{"compound": "FeCoAs2(100) surface", "space_group": "Pmn2_1, no. 31", "system": "5.1-Å-thick slab", "method": "PBEsol", "remark": "doubtful", "electron work function [eV]": 4.87}